Relaxed structures from a DFT study of a regular Hf atom (as a self-trapping site) near the interface of HfO2/nitrided SiO2 on Si(001)

They can include metastable forms and reference structures, such as a clean host or a free molecule. Learned potentials proposed many of the starting structures, and made any amorphous part.

A periodic cell (H4Hf33N8O122Si124, charge -1, net moment 1 μB), relaxed in r2SCAN:
291
Lattice="10.8885 0 0 0 10.8885 0 0.129 1.8907 38.3862" pbc="T T T"
O 0.246 6.112 0.011
O 2.246 8.233 0.055
Si 6.524 1.254 0.303
Si 1.677 2.23 0.272
Si 7.024 7.472 0.339
Si 9.157 9.767 0.338
Si 9.969 4.987 0.371
Si 4.718 10.558 0.437
Si 3.851 4.441 0.519
Si 1.225 7.162 0.833
Si 2.819 0.568 1.531
Si 5.549 3.148 1.511
Si 0.064 3.266 1.65
Si 8.243 5.962 1.652
Si 5.488 8.686 1.66
Si 8.126 0.416 1.778
Si 10.769 8.749 1.777
Si 2.734 5.861 1.997
Si 6.863 4.544 2.939
Si 1.414 10.11 2.949
Si 4.13 1.89 2.998
Si 9.564 1.868 2.978
Si 9.473 7.335 3.137
Si 4.149 7.35 3.091
Si 1.33 4.5 3.228
Si 6.808 9.948 3.157
Si 0.066 0.541 4.356
Si 5.432 0.497 4.393
Si 8.2 3.22 4.357
Si 5.535 5.94 4.364
Si 2.731 8.72 4.371
Si 2.781 3.176 4.463
Si 10.865 5.957 4.458
Si 8.16 8.649 4.523
Si 6.825 1.859 5.721
Si 4.146 4.599 5.741
Si 1.389 7.333 5.746
Si 9.586 10.054 5.742
Si 1.395 1.839 5.808
Si 9.518 4.574 5.791
Si 6.823 7.272 5.838
Si 4.081 10.046 5.781
Si 8.194 0.512 7.08
Si 0.026 3.226 7.132
Si 5.483 3.218 7.096
Si 2.768 5.962 7.08
Si 0.023 8.675 7.105
Si 5.445 8.67 7.134
Si 2.736 0.484 7.17
Si 8.19 5.927 7.178
Si 4.115 1.88 8.487
Si 9.527 1.856 8.472
Si 1.409 4.609 8.463
Si 6.807 4.569 8.492
Si 4.102 7.295 8.488
Si 9.59 7.3 8.501
Si 1.359 10.005 8.493
Si 6.843 10.047 8.469
Si 5.486 0.53 9.838
Si 10.887 0.493 9.818
Si 8.185 3.237 9.826
Si 2.755 3.26 9.844
Si 5.451 5.921 9.847
Si 2.702 8.619 9.819
Si 8.192 8.653 9.82
Si 0.092 5.955 9.87
Si 1.343 1.896 11.144
Si 4.063 10.004 11.093
Si 6.807 1.954 11.219
Si 9.587 4.569 11.171
Si 6.851 7.258 11.176
Si 9.569 9.987 11.186
Si 4.08 4.625 11.273
Si 1.464 7.267 11.308
Si 5.361 8.572 12.415
Si 2.709 11.391 12.405
Si 8.202 11.425 12.433
Si 8.267 5.925 12.542
Si 10.917 3.238 12.575
Si 0.058 8.629 12.582
Si 5.451 3.326 12.652
Si 2.825 5.949 12.794
Si 6.701 10.069 13.538
Si 3.981 1.875 13.806
Si 1.429 10.039 13.846
Si 9.537 1.802 13.875
Si 6.874 4.71 14.031
Si 9.633 7.261 13.98
Si 1.356 4.564 14.084
Si 4.305 7.31 14.17
Si 7.821 8.491 14.723
Si 5.186 11.154 14.93
Si 8.363 3.338 15.191
Si 3.017 8.984 15.21
Si 0.207 11.514 15.188
Si 2.412 2.834 15.279
Si 6.483 6.705 15.35
Si 10.589 5.593 15.475
O 9.501 4.405 15.614
O 4.137 10.109 15.622
O 1.274 1.73 15.78
H 7.999 9.143 16.029
O 5.959 0.974 16.146
O 10.368 10.706 16.417
H 3.095 3.33 16.497
O 7.826 2.732 16.614
O 2.272 8.562 16.609
O 7.276 6.718 16.903
O 10.804 5.874 17.094
Si 6.997 1.492 17.228
O 7.997 11.165 17.587
Si 9.41 10.38 17.665
O 2.302 6.264 17.837
O 4.466 7.816 17.825
O 9.253 8.744 17.823
Si 2.833 7.784 17.922
Si 7.983 7.725 18.012
O 6.064 2.008 18.446
Si 0.876 5.689 18.386
O 6.824 8.754 18.479
O 1.405 4.163 18.792
O 4.215 3.954 18.87
O 10.105 11.014 18.996
Si 5.426 8.231 19.064
Si 5.645 3.3 19.295
O 8.3 6.736 19.317
N 2.402 8.339 19.443
N 6.895 4.343 19.585
Si 2.793 4.22 19.656
O 0.269 6.405 19.727
O 2.723 11.083 19.837
O 5.723 6.891 19.945
O 4.826 9.428 19.957
Si 7.025 5.933 20.07
Si 3.223 9.585 20.22
O 8.396 1.915 20.302
Si 9.589 11.76 20.32
O 2.786 5.517 20.592
O 2.847 2.888 20.679
O 0.086 1.7 20.895
O 5.488 2.692 20.915
O 9.788 4.237 21.09
Hf 1.807 7.292 21.19
Hf 7.741 3.54 21.439
O 9.404 10.612 21.433
Hf 9.749 6.346 21.478
O 10.776 8.274 21.586
Hf 1.938 11.543 21.576
Si 4.087 2.767 21.738
N 7.585 5.706 21.676
Si 10.608 3.043 21.864
N 2.691 9.448 21.856
O 8.335 8.228 21.962
Si 9.589 9.213 22.178
O 0.643 5.902 22.306
O 3.61 1.402 22.491
O 1.079 3.338 22.619
O 9.338 2.514 22.73
O 4.086 3.983 22.805
O 2.993 6.762 22.857
O 5.487 8.175 23.037
Hf 7.127 7.151 23.248
O 7.01 3.409 23.387
Hf 2.158 4.959 23.401
O 1.363 11.316 23.498
O 9.226 6.356 23.655
Hf 3.654 8.546 23.663
O 9.706 9.592 23.756
O 1.456 8.378 24.302
Hf 8.369 2.308 24.539
Hf 3.075 1.28 24.587
O 4.945 2.118 24.625
Hf 5.357 4.134 24.552
O 6.388 5.89 24.76
O 7.11 11.576 24.752
Hf 0.57 10.001 24.945
O 2.055 3.024 25.047
O 1.092 5.656 24.972
O 3.598 10.283 25.03
O 3.615 4.932 25.136
O 7.505 8.304 25.059
O 9.823 11.839 25.076
O 9.917 3.666 25.174
Hf 9.947 5.654 25.335
Hf 8.317 10.104 25.35
O 3.755 7.653 25.496
Hf 0.338 2.302 25.968
Hf 1.956 7.238 25.998
O 1.5 11.509 26.008
O 9.955 9.487 26.297
O 7.717 2.595 26.429
Hf 5.781 1.423 26.473
Hf 6.92 6.866 26.54
O 5.339 3.606 26.612
O 8.496 5.745 26.629
O 3.66 1.625 26.701
Hf 3.226 3.8 26.844
O 1.443 9.075 26.75
O 10.879 6.699 27.038
Hf 3.065 10.407 27.201
O 5.585 8.198 27.334
O 7.7 10.9 27.272
O 10.231 1.822 27.626
O 1.401 3.266 27.586
O 2.63 5.944 27.63
O 5.098 10.643 27.559
O 5.857 5.773 27.925
O 8.098 8.216 28.001
Hf 10.089 8.485 27.994
Hf 8.294 1.834 28.264
O 6.213 1.965 28.42
Hf 6.572 9.56 28.537
Hf 4.395 7.18 28.623
O 3.089 8.795 28.633
O 1.922 11.236 28.666
O 3.889 3.829 28.838
Hf 5.944 3.926 28.815
Hf 0.902 5.727 28.856
Hf 0.722 1.996 29.209
O 7.929 3.6 29.339
O 10.309 10.016 29.265
O 0.561 7.668 29.353
O 10.714 4.074 29.523
O 5.613 8.323 29.84
Hf 1.529 9.602 29.931
O 9.518 1.687 29.969
O 4.648 6.056 30.329
O 7.366 10.482 30.278
O 2.066 5.676 30.354
O 2.022 2.872 30.6
Hf 3.428 4.381 30.803
O 5.517 3.583 30.892
Hf 9.328 3.656 30.932
O 0.844 11.606 30.937
O 8.829 5.565 31.133
O 3.022 9.803 31.156
Hf 9.723 10.917 31.204
O 0.186 9.28 31.646
Hf 5.482 7.467 31.732
Si 6.7 10.664 31.856
N 5.547 11.953 32.062
Si 6.033 2.666 32.157
O 7.712 2.773 32.311
O 0.168 4.131 32.344
Hf 1.187 2.278 32.387
N 5.716 9.382 32.388
Si 8.482 6.38 32.487
O 9.121 7.892 32.503
N 10.097 1.765 32.565
O 6.904 6.481 32.627
O 0.561 6.686 32.611
Hf 3.994 10.468 32.648
Si 10.715 8.137 32.72
N 8.171 10.98 32.659
O 3.075 3.87 32.818
O 4.004 6.945 32.897
Si 8.583 12.49 33.289
Si 10.897 5.364 33.382
O 5.561 3.441 33.503
O 2.596 12.046 33.483
O 9.298 5.585 33.667
O 2.912 9.481 33.987
Si 4.129 3.88 34.084
O 0.304 8.66 34.168
Si 3.966 6.803 34.501
O 1.033 2.519 34.845
O 0.72 5.051 34.803
Si 1.807 8.631 34.782
O 8.285 1.888 34.872
O 4.242 5.26 34.877
Si 2.485 1.747 35.013
O 2.47 7.17 35.007
O 3.663 2.811 35.212
O 5.131 7.696 35.221
Si 0.439 3.783 35.773
O 9.739 3.704 35.976
O 1.593 9.267 36.236
Si 8.678 2.524 36.334
O 2.502 11.663 36.257
O 4.239 9.706 36.625
Si 5.13 8.348 36.703
Si 2.726 10.194 36.889
O 7.387 3.1 37.152
O 1.218 3.712 37.165
O 6.575 8.736 37.307
O 9.556 12.395 37.265
H 4.606 12.094 37.407
H 9.592 6.363 37.456
O 4.443 7.258 37.656
O 2.91 5.264 38.279
O 8.246 10.484 38.261

A periodic cell (H4Hf33N8O122Si124), relaxed in r2SCAN:
291
Lattice="10.8885 0 0 0 10.8885 0 0.129 1.8907 38.3862" pbc="T T T"
O 0.228 6.129 0.011
O 2.266 8.227 0.037
Si 1.655 2.26 0.22
Si 6.506 1.259 0.282
Si 7.026 7.481 0.335
Si 9.153 9.783 0.327
Si 9.95 5.004 0.36
Si 4.693 10.566 0.409
Si 3.84 4.462 0.514
Si 1.226 7.175 0.81
Si 2.797 0.588 1.497
Si 5.538 3.163 1.496
Si 0.05 3.278 1.63
Si 5.472 8.699 1.641
Si 8.236 5.976 1.656
Si 8.113 0.431 1.765
Si 10.772 8.764 1.761
Si 2.719 5.873 1.997
Si 6.851 4.556 2.932
Si 1.409 10.129 2.934
Si 4.111 1.903 2.977
Si 9.55 1.884 2.964
Si 4.139 7.366 3.081
Si 9.474 7.351 3.127
Si 6.793 9.96 3.141
Si 1.314 4.509 3.216
Si 0.054 0.556 4.348
Si 5.417 0.51 4.386
Si 8.191 3.235 4.353
Si 5.522 5.953 4.362
Si 2.725 8.738 4.366
Si 2.77 3.188 4.457
Si 10.856 5.967 4.461
Si 8.152 8.665 4.514
Si 6.815 1.873 5.715
Si 4.133 4.611 5.737
Si 1.384 7.349 5.742
Si 9.575 10.069 5.736
Si 1.386 1.852 5.804
Si 9.506 4.586 5.793
Si 6.817 7.287 5.832
Si 4.073 10.06 5.781
Si 8.186 0.526 7.083
Si 5.474 3.234 7.1
Si 10.906 3.241 7.138
Si 2.761 5.975 7.086
Si 5.439 8.685 7.139
Si 10.902 8.692 7.107
Si 2.728 0.5 7.175
Si 8.182 5.942 7.184
Si 4.105 1.898 8.494
Si 9.517 1.871 8.477
Si 1.403 4.623 8.471
Si 6.798 4.585 8.497
Si 4.095 7.31 8.493
Si 9.582 7.316 8.507
Si 1.351 10.021 8.497
Si 6.839 10.059 8.475
Si 5.479 0.543 9.849
Si 10.88 0.509 9.83
Si 8.179 3.256 9.837
Si 2.694 8.633 9.828
Si 8.188 8.669 9.835
Si 2.751 3.277 9.859
Si 5.443 5.936 9.861
Si 0.085 5.971 9.885
Si 4.058 10.013 11.101
Si 1.338 1.911 11.157
Si 6.802 1.969 11.228
Si 9.579 4.587 11.186
Si 6.846 7.273 11.19
Si 9.567 10.002 11.201
Si 4.075 4.641 11.291
Si 1.46 7.282 11.323
Si 5.356 8.588 12.435
Si 2.705 11.402 12.419
Si 8.2 11.443 12.446
Si 10.913 3.258 12.595
Si 8.264 5.941 12.568
Si 0.058 8.647 12.605
Si 5.445 3.338 12.67
Si 2.822 5.966 12.819
Si 6.698 10.087 13.549
Si 3.969 1.889 13.818
Si 9.532 1.819 13.888
Si 1.435 10.054 13.868
Si 9.63 7.283 14.005
Si 1.353 4.582 14.11
Si 6.87 4.716 14.055
Si 4.296 7.336 14.201
Si 7.818 8.513 14.739
Si 5.188 11.18 14.945
Si 8.363 3.349 15.217
Si 0.2 11.525 15.2
Si 2.406 2.847 15.304
Si 3.02 9.011 15.253
Si 6.482 6.721 15.364
Si 10.589 5.615 15.509
O 9.5 4.426 15.601
O 4.15 10.133 15.648
O 1.264 1.744 15.792
H 7.97 9.165 16.046
O 5.978 1.037 16.121
O 10.348 10.701 16.403
H 3.098 3.335 16.518
O 7.855 2.747 16.647
O 2.273 8.592 16.645
O 7.26 6.732 16.902
O 10.784 5.874 17.125
Si 7.003 1.51 17.244
O 7.981 11.161 17.578
Si 9.4 10.384 17.666
O 2.278 6.28 17.835
O 4.456 7.815 17.848
O 9.237 8.749 17.819
Si 7.968 7.732 18.031
Si 2.824 7.791 17.957
O 6.058 2.016 18.45
Si 0.87 5.69 18.417
O 6.808 8.758 18.488
O 1.409 4.162 18.795
O 4.213 3.956 18.875
O 10.11 11.039 18.971
Si 5.417 8.228 19.091
Si 5.644 3.307 19.309
O 8.289 6.737 19.316
N 2.397 8.329 19.479
N 6.896 4.347 19.592
Si 2.793 4.216 19.667
O 0.265 6.39 19.762
O 2.716 11.065 19.862
O 5.725 6.89 19.968
O 4.82 9.42 19.989
Si 7.029 5.933 20.091
O 8.4 1.92 20.291
Si 3.217 9.572 20.263
Si 9.586 11.76 20.311
O 2.786 5.521 20.59
O 2.849 2.883 20.685
O 0.08 1.683 20.911
O 5.489 2.69 20.92
O 9.796 4.229 21.108
Hf 1.812 7.272 21.229
Hf 7.743 3.535 21.447
O 9.365 10.576 21.376
Hf 9.758 6.327 21.533
O 10.78 8.261 21.602
Hf 1.941 11.553 21.596
Si 4.09 2.768 21.747
N 7.594 5.697 21.693
Si 10.608 3.03 21.882
N 2.691 9.434 21.898
O 8.341 8.196 21.994
Si 9.583 9.204 22.161
O 0.646 5.891 22.365
O 3.618 1.402 22.501
O 1.082 3.323 22.631
O 9.329 2.5 22.736
O 4.087 3.988 22.805
O 2.989 6.741 22.897
O 5.48 8.129 23.107
Hf 7.133 7.129 23.294
O 7.01 3.415 23.387
Hf 2.164 4.938 23.463
O 1.349 11.329 23.506
O 9.236 6.314 23.707
Hf 3.637 8.52 23.711
O 9.709 9.625 23.726
O 1.455 8.339 24.376
Hf 3.092 1.296 24.601
O 4.958 2.134 24.627
Hf 8.366 2.33 24.551
Hf 5.36 4.137 24.566
O 6.447 5.864 24.827
O 7.095 11.603 24.777
Hf 0.573 9.983 24.919
O 2.068 3.049 25.034
O 3.58 10.278 25
O 3.635 4.968 25.092
O 1.117 5.66 25.082
O 7.561 8.282 25.07
O 9.801 11.848 25.07
O 9.941 3.659 25.172
Hf 8.315 10.12 25.312
Hf 9.985 5.625 25.379
O 3.725 7.754 25.613
Hf 0.364 2.271 25.949
O 1.505 11.478 26.003
Hf 1.959 7.225 26.145
O 9.94 9.504 26.243
O 7.71 2.655 26.441
Hf 5.765 1.431 26.482
O 5.29 3.62 26.637
Hf 7.029 6.841 26.587
O 3.685 1.549 26.674
O 8.586 5.691 26.718
O 1.344 9.065 26.838
Hf 3.201 3.938 26.883
Hf 3.11 10.374 27.158
O 10.915 6.635 27.286
O 5.687 8.182 27.298
O 7.745 10.927 27.279
O 2.888 5.936 27.534
O 5.141 10.612 27.539
O 10.235 1.782 27.611
O 1.466 3.11 27.555
O 5.97 5.768 27.991
O 8.206 8.24 28.006
Hf 10.201 8.609 27.977
Hf 8.304 1.851 28.237
O 6.235 1.957 28.432
Hf 4.386 7.163 28.504
Hf 6.633 9.545 28.512
O 3.109 8.775 28.597
O 2.006 11.208 28.662
Hf 5.939 3.911 28.831
O 3.903 3.82 28.853
Hf 0.771 1.935 29.139
Hf 0.278 5.838 29.283
O 10.347 10.13 29.265
O 7.915 3.611 29.451
O 10.704 3.822 29.531
O 0.546 7.844 29.507
O 5.602 8.362 29.784
O 9.463 1.669 29.988
Hf 1.6 9.634 29.952
O 1.892 5.561 30.207
O 4.484 6.131 30.272
O 7.456 10.406 30.308
O 2.096 2.79 30.564
O 9.477 5.814 30.606
Hf 3.361 4.411 30.751
O 5.466 3.584 30.91
O 0.858 11.61 30.932
Hf 9.339 3.528 30.966
O 3.107 9.745 31.174
Hf 9.732 10.91 31.189
Hf 5.537 7.45 31.58
O 0.265 9.362 31.719
O 7.161 6.361 31.788
Si 8.73 6.423 31.948
Si 6.758 10.609 31.86
N 5.579 11.888 32.027
Si 6.005 2.621 32.127
O 0.38 4.108 32.192
Hf 1.264 2.234 32.332
O 7.684 2.746 32.286
O 9.214 7.898 32.427
N 5.792 9.311 32.408
N 10.085 1.869 32.51
O 0.613 6.696 32.556
Si 10.801 8.166 32.723
Hf 4.071 10.409 32.665
N 8.215 10.968 32.681
O 3.089 3.844 32.81
O 4.214 6.804 32.897
O 9.284 5.354 33.083
Si 10.945 5.308 33.198
Si 8.589 12.501 33.269
O 5.558 3.334 33.517
O 2.596 11.997 33.485
O 2.965 9.418 33.995
Si 4.137 3.819 34.081
O 0.36 8.587 34.208
Si 4.067 6.715 34.487
O 0.572 5.063 34.707
O 1.02 2.525 34.832
Si 1.885 8.533 34.78
O 8.291 1.885 34.856
O 4.315 5.179 34.91
O 2.539 7.061 34.919
Si 2.455 12.603 35.003
O 3.638 2.766 35.218
O 5.179 7.646 35.244
Si 0.395 3.8 35.715
O 9.701 3.72 35.964
O 2.436 11.598 36.225
Si 8.66 2.524 36.317
O 1.704 9.113 36.262
O 4.297 9.729 36.607
Si 5.156 8.348 36.699
Si 2.759 10.153 36.868
O 7.364 3.089 37.136
O 1.193 3.798 37.104
O 6.603 8.719 37.31
O 9.548 12.409 37.257
H 9.57 6.386 37.446
H 4.577 12.109 37.379
O 4.43 7.306 37.677
O 2.901 5.29 38.266
O 8.243 10.497 38.262

A periodic cell (H4Hf33N8O122Si124, charge -1, net moment 1 μB), relaxed in HSE06:
291
Lattice="10.8885 0 0 0 10.8885 0 0.129 1.8907 38.3862" pbc="T T T"
O 0.242 6.115 0.036
O 2.224 8.238 0.066
Si 6.526 1.246 0.328
Si 1.679 2.231 0.301
Si 9.97 4.992 0.402
Si 7.027 7.47 0.371
Si 9.154 9.759 0.36
Si 3.857 4.43 0.55
Si 4.719 10.555 0.476
Si 1.22 7.162 0.858
Si 5.553 3.137 1.538
Si 2.82 0.57 1.561
Si 0.069 3.271 1.675
Si 8.245 5.962 1.682
Si 5.496 8.687 1.692
Si 8.131 0.414 1.798
Si 10.768 8.75 1.803
Si 2.738 5.862 2.014
Si 4.134 1.888 3.022
Si 9.569 1.869 2.995
Si 6.866 4.539 2.959
Si 1.415 10.109 2.97
Si 4.153 7.349 3.113
Si 1.337 4.503 3.25
Si 9.473 7.337 3.162
Si 6.814 9.95 3.181
Si 0.068 0.542 4.37
Si 5.435 0.496 4.409
Si 8.205 3.218 4.37
Si 5.539 5.937 4.377
Si 2.733 8.72 4.385
Si 2.787 3.177 4.478
Si 10.869 5.958 4.471
Si 8.164 8.65 4.542
Si 6.829 1.859 5.73
Si 1.4 1.839 5.817
Si 4.151 4.599 5.751
Si 9.522 4.574 5.8
Si 1.392 7.333 5.756
Si 6.827 7.27 5.849
Si 4.084 10.045 5.792
Si 9.59 10.056 5.753
Si 8.197 0.512 7.082
Si 0.03 3.226 7.133
Si 5.487 3.219 7.099
Si 2.772 5.962 7.081
Si 0.028 8.676 7.107
Si 5.448 8.67 7.136
Si 2.74 0.485 7.173
Si 8.196 5.927 7.181
Si 4.119 1.881 8.486
Si 9.531 1.855 8.468
Si 1.414 4.609 8.459
Si 6.81 4.57 8.49
Si 4.106 7.295 8.486
Si 9.596 7.301 8.5
Si 1.362 10.006 8.492
Si 6.846 10.048 8.466
Si 5.49 0.53 9.831
Si 10.889 0.493 9.809
Si 8.189 3.237 9.813
Si 2.759 3.26 9.834
Si 5.456 5.923 9.84
Si 2.707 8.618 9.808
Si 8.196 8.656 9.809
Si 0.1 5.955 9.861
Si 1.346 1.896 11.13
Si 4.065 10.004 11.08
Si 6.811 1.956 11.205
Si 9.591 4.568 11.152
Si 6.856 7.264 11.162
Si 9.572 9.986 11.176
Si 4.083 4.625 11.259
Si 1.473 7.266 11.296
Si 5.367 8.579 12.397
Si 2.708 11.388 12.387
Si 8.208 11.429 12.415
Si 8.272 5.925 12.516
Si 10.92 3.24 12.553
Si 5.453 3.325 12.631
Si 0.064 8.626 12.563
Si 2.831 5.946 12.78
Si 6.706 10.075 13.52
Si 3.983 1.873 13.782
Si 1.427 10.038 13.83
Si 9.543 1.809 13.854
Si 6.879 4.711 13.999
Si 9.642 7.248 13.951
Si 1.357 4.559 14.061
Si 4.31 7.316 14.145
Si 7.831 8.482 14.68
Si 5.183 11.153 14.912
Si 8.364 3.345 15.161
Si 3.017 8.983 15.186
Si 0.207 11.517 15.171
Si 2.412 2.83 15.251
Si 6.479 6.711 15.3
Si 10.591 5.584 15.452
O 9.497 4.405 15.606
O 4.134 10.106 15.592
O 1.277 1.73 15.757
H 8.008 9.124 15.994
O 5.926 0.971 16.147
O 10.359 10.722 16.405
H 3.094 3.327 16.469
O 7.799 2.734 16.571
O 2.279 8.559 16.589
O 7.239 6.743 16.866
O 10.818 5.87 17.068
Si 6.981 1.5 17.201
Si 9.395 10.394 17.643
O 7.986 11.18 17.56
O 2.3 6.275 17.837
O 4.458 7.821 17.821
O 9.227 8.76 17.8
Si 2.829 7.794 17.907
Si 7.956 7.739 17.974
O 6.069 2.022 18.433
Si 0.875 5.693 18.368
O 6.808 8.764 18.465
O 1.407 4.171 18.776
O 4.211 3.955 18.86
O 10.081 11.025 18.982
Si 5.419 8.232 19.054
Si 5.639 3.301 19.287
O 8.279 6.74 19.27
N 2.395 8.352 19.427
Si 2.791 4.229 19.639
N 6.885 4.344 19.591
O 0.264 6.403 19.712
O 2.731 11.088 19.838
O 5.722 6.894 19.934
Si 7.025 5.941 20.047
O 4.823 9.422 19.957
Si 3.224 9.587 20.207
O 8.397 1.918 20.316
Si 9.582 11.759 20.315
O 2.783 5.524 20.575
O 2.838 2.904 20.67
O 0.08 1.69 20.903
O 5.473 2.693 20.904
O 9.785 4.231 21.096
Hf 1.804 7.292 21.165
Hf 7.74 3.549 21.429
O 9.403 10.603 21.417
Hf 9.749 6.345 21.469
O 10.772 8.27 21.581
Hf 1.938 11.526 21.572
Si 4.075 2.772 21.723
N 7.595 5.718 21.652
N 2.685 9.446 21.842
Si 10.601 3.036 21.866
O 8.338 8.226 21.964
Si 9.589 9.211 22.171
O 0.644 5.904 22.289
O 3.598 1.411 22.483
O 1.065 3.341 22.625
O 9.335 2.514 22.736
O 4.08 3.982 22.797
O 2.984 6.767 22.841
O 5.485 8.167 23.046
Hf 7.128 7.148 23.241
O 7.012 3.417 23.386
Hf 2.152 4.968 23.384
O 1.374 11.313 23.501
O 9.22 6.345 23.647
Hf 3.649 8.54 23.655
O 9.708 9.601 23.746
O 1.46 8.379 24.306
Hf 8.367 2.311 24.537
Hf 5.35 4.132 24.541
Hf 3.074 1.276 24.584
O 4.944 2.12 24.627
O 6.385 5.889 24.757
O 7.114 11.578 24.756
Hf 0.574 10 24.941
O 1.087 5.66 24.96
O 3.594 10.282 25.031
O 2.051 3.012 25.062
O 3.607 4.917 25.129
O 7.505 8.303 25.057
O 9.821 11.84 25.08
O 9.912 3.664 25.187
Hf 9.945 5.655 25.326
Hf 8.32 10.103 25.345
O 3.747 7.651 25.486
Hf 0.335 2.296 25.968
Hf 1.954 7.235 25.995
O 1.501 11.504 26.008
O 9.956 9.475 26.282
O 7.715 2.59 26.431
Hf 5.782 1.424 26.471
Hf 6.914 6.869 26.535
O 5.333 3.605 26.612
O 8.498 5.765 26.618
O 3.662 1.617 26.697
O 1.443 9.074 26.749
Hf 3.223 3.788 26.837
O 10.88 6.695 27.034
Hf 3.068 10.402 27.195
O 5.585 8.192 27.343
O 7.702 10.9 27.273
O 10.239 1.815 27.632
O 1.402 3.252 27.595
O 2.622 5.936 27.624
O 5.102 10.64 27.55
O 5.858 5.773 27.935
O 8.101 8.227 27.998
Hf 10.094 8.488 27.988
Hf 8.297 1.831 28.258
O 6.222 1.962 28.416
Hf 6.571 9.558 28.537
Hf 4.401 7.175 28.637
O 3.091 8.793 28.637
O 1.924 11.23 28.67
O 3.888 3.826 28.839
Hf 5.938 3.919 28.809
Hf 0.9 5.725 28.854
Hf 0.731 1.98 29.204
O 7.927 3.597 29.341
O 0.558 7.664 29.343
O 10.321 10.015 29.265
O 10.71 4.073 29.538
O 5.624 8.311 29.841
Hf 1.531 9.596 29.935
O 9.528 1.697 29.968
O 2.07 5.671 30.341
O 4.642 6.058 30.348
O 7.365 10.489 30.276
O 1.995 2.872 30.617
Hf 3.425 4.375 30.801
O 5.513 3.573 30.887
Hf 9.309 3.671 30.927
O 0.838 11.614 30.942
O 8.826 5.57 31.157
O 3.011 9.813 31.17
Hf 9.727 10.925 31.207
O 0.174 9.269 31.64
Hf 5.49 7.472 31.741
Si 6.702 10.671 31.852
N 5.549 11.955 32.066
Si 6.033 2.666 32.157
O 7.711 2.772 32.312
Hf 1.183 2.277 32.411
O 0.156 4.124 32.365
N 5.719 9.391 32.378
Si 8.486 6.385 32.514
O 9.127 7.891 32.534
N 10.095 1.764 32.565
O 6.912 6.494 32.639
O 0.549 6.676 32.632
Si 10.721 8.135 32.732
Hf 3.999 10.472 32.655
N 8.172 10.987 32.654
O 3.081 3.865 32.814
O 4.025 6.968 32.919
Si 8.581 12.492 33.296
Si 10.886 5.356 33.405
O 5.561 3.447 33.495
O 2.589 12.051 33.495
O 9.29 5.581 33.688
O 2.935 9.49 34.005
Si 4.131 3.881 34.082
O 0.332 8.677 34.16
Si 3.978 6.81 34.519
O 0.707 5.041 34.823
Si 1.826 8.64 34.791
O 8.292 1.889 34.877
O 1.043 2.521 34.867
O 4.241 5.26 34.87
Si 2.493 1.747 35.029
O 2.48 7.177 35.011
O 3.673 2.809 35.206
O 5.138 7.689 35.254
Si 0.438 3.778 35.803
O 9.741 3.686 36
O 1.597 9.275 36.238
O 2.527 11.658 36.262
Si 8.673 2.511 36.354
Si 5.135 8.335 36.74
O 4.235 9.685 36.662
Si 2.727 10.191 36.909
O 7.385 3.087 37.171
O 1.22 3.716 37.189
O 6.574 8.734 37.341
O 9.543 12.377 37.279
H 4.601 12.086 37.448
H 9.589 6.367 37.489
O 4.463 7.235 37.685
O 2.915 5.258 38.308
O 8.25 10.474 38.29
